Simulation summary

At the HISS level, AsKS2 [P-3m1, No. 164] shows a bulk modulus B of 52 GPa. According to PBEsol, AuBa2 [Amm2, No. 38] has a bulk modulus B of 23 GPa. According to DSH, Cd2In2O5 [R3m, No. 160] has a calculated lowest direct band-gap energy E_dir of 2.349 eV. According to MACE-MPA-0 (machine-learned potential), Al2GaInN4 [Amm2, No. 38] (-1% (001) biaxial strain) has an E_strained − E_unstrained of 1.699 meV per atom and an average in-plane stress (tensile positive) of -2.259 GPa.